First-principles data

MACE-MPA-0+D3(BJ) (machine-learned potential) gives a Pb(In) center in indium(II) telluride (InTe) (P63/mmc) (substituted fraction x = 1/16) a substitution energy of 0.69 eV.

r²SCAN predicts that a Bi(Sn) center in ordered Sn0.2Si0.8C (P3m1) (substituted fraction x = 1/4) has a substitution energy of 3.12 eV.